First-principles data

vacant O site near the boundary between non-crystalline SiO2 and non-crystalline InGaZnO4 (model 2), 3.4 Å into the amorphous InGaZnO4 from interface 2, at a site bonded to 1 Ga + 1 In + 1 Zn; HISS (remark: one site in one model; a metastable level in HSE06; the glass itself may hold the carrier; the same calculation in HSE06 missed its lab check); (+1/0) charge transition level above the VBM of amorphous InGaZnO4 2.68 eV
oxygen-vacancy–sulfur complex near the interface of an amorphous Al2O3 film on amorphous InGaZnO4, 0.6 Å into the amorphous Al2O3 from interface 1; HISS (remark: one site in one model; a metastable level in HSE06; the passivant doesn't stay bonded at the defect; includes a wider rearrangement of the stack; its depth differs with its charge; the same calculation in HSE06 missed its lab check); (+4/+3) charge transition level above the VBM of amorphous InGaZnO4 2.99 eV
interstitial O near the interface of amorphous HfO2 on amorphous InGaZnO4, 1.8 Å into the amorphous HfO2 from interface 1, bonded to 3 Hf at charge +2, bonded to 1 Ga + 2 Hf + 1 In at charge -2; HISS (remark: one site in one model; the defect moves or rebonds away from this site; not converged with the cell's size; the same calculation in HSE06 missed its lab check); (+2/0) charge transition level above the VBM of amorphous InGaZnO4 2.16 eV